Calculated properties

## Hf1 N1 Zr1 (P3m1)
DFT (r2SCAN) results
basal-plane ρλ: 11.84 10⁻¹⁶ Ω m²
bulk resistivity × MFP, c direction: 10.57 10⁻¹⁶ Ω m²

## Hf2 O7 Sc2 (C2/m)
DFT (r2SCAN) results
harmonic mean of the directional hole effective masses: 1.974 m0